Simulation summary

crystal, system, theory, remark, result
amorphous InGaZnO4 of low density (5.53 g/cm³), "In atom (with a share of the trapped electrons; neighbours O at 2.08, 2.18 and 2.18 Å; nearest metal In at 2.87 Å; 2.18 Å from the defect) at an O vacancy (charge 0; the missing O was bonded to 3 In and 1 Ga; nearest metals In at 2.2 Å, Ga at 2.2 Å, In at 2.4 Å, In at 2.8 Å and In at 3.0 Å)", LAK on r2SCAN geometries, "such values missed their lab check, which had only other elements; a learned potential made the glass", C_Q(¹¹⁵In) -327 MHz; asymmetry parameter η of the electric field gradient tensor 0.28
amorphous SiO₂ with a surface OH density of 4.1 nm⁻², "O atom (in a molecule with no bond to the surface; bonded to C; accepting 2 H bonds from O) of intact adsorbed HCOOH, coverage 0.69 per nm²", PBEsol ΔSCF on r2SCAN+rVV10 geometries, "not checked against measurements; one small patch, and a learned potential made the glass; the surface is metastable, as it has a lower form", ΔEB(O 1s) relative to C-bonded O in HCOOH gas -0.13 eV